Computed values

compound; system; method; Al-N Wiberg bond order (bond to the leaving group); partial charge on the central Al from IAO population analysis [e]; net atomic charge of the leaving N from IAO population analysis [e]
TS2 for Al–N cleavage in AlF2(H2O)-NHAl(OH)2(H2O) (AlN cluster model) by HF + H3O⁺ in water; "3 further explicit waters, etchant at 1 mol/L, its parts already together, a path on which the metal first binds the new group; at this point: Al-N breaks"; ωB97M-V/SMD//B3LYP-D4; 0.07; 1.63; -1.09